First-principles data

unimolecular decomposition Ru(CO)₃(PF₃)⁻ → CO + Ru(CO)₂(PF₃)⁻ in vacuum / ωB97M-V//ωB97X-D3(BJ) (remark: not checked against measurements) / dissociation energy at 0 K: 1.77 eV
gas-phase dissociation SnMe3(CH2tBu)⁺ → SnMe2(CH2tBu) + CH3⁺ / ωB97M-V//ωB97X-D3(BJ) (remark: not checked against measurements) / dissociation energy at 0 K: 4.61 eV